Calculated properties

At the HSE06 hybrid DFT level, tetragonal Rb₂ZnO₂ (#139) shows a calculated smallest direct gap of 3.358 eV.